Calculated properties

1. TiFeCoAl(110) surface (No. 216): RPBE adsorption energy of atomic nitrogen at the GGA-RPBE level -1.67 eV
2. La3RhSe2(001) surface (No. 139): RPBE adsorption energy of atomic nitrogen at the GGA-RPBE level 0.89 eV
3. Hf2Zr3In3(001) surface (No. 71): RPBE adsorption energy of atomic nitrogen at the GGA-RPBE level -1.62 eV
4. FeSiB(150) surface (No. 63): RPBE adsorption energy of atomic nitrogen at the GGA-RPBE level -0.86 eV
5. Sc3PS2 (No. 71): RPBE adsorption energy of atomic nitrogen at the GGA-RPBE level 0.33 eV
6. Th5Pb3 (No. 193): RPBE (remark: −3.37 eV on another face) adsorption energy of atomic nitrogen at the GGA-RPBE level -3.03 eV
7. Ca4Ge2O (P21/m), (010) surface: RPBE adsorption energy of atomic nitrogen at the GGA-RPBE level -0.18 eV
8. Th4GeAs3(100) surface (No. 221): RPBE adsorption energy of atomic nitrogen at the GGA-RPBE level -0.82 eV
9. FeAlSi(110) surface (No. 107): RPBE adsorption energy of atomic nitrogen at the GGA-RPBE level 0.14 eV
10. monoclinic Nb6C5(131) surface: RPBE adsorption energy of atomic nitrogen at the GGA-RPBE level -1.22 eV
11. TiFeP(112) surface (No. 62), slab: large: RPBE adsorption energy of atomic nitrogen at the GGA-RPBE level -1.69 eV
12. CaMgGe(101) surface (No. 62): RPBE adsorption energy of atomic nitrogen at the GGA-RPBE level -0.35 eV
13. Nb5Mo(010) surface (No. 12): RPBE adsorption energy of atomic nitrogen at the GGA-RPBE level -2.28 eV
14. Hf3CN2 (Immm): RPBE adsorption energy of atomic nitrogen at the GGA-RPBE level 0.13 eV
15. Th4Si3S (No. 139): RPBE adsorption energy of atomic nitrogen at the GGA-RPBE level -1.19 eV
16. TaCoB2 (Pnma), (210) surface: RPBE adsorption energy of atomic nitrogen at the GGA-RPBE level -1.09 eV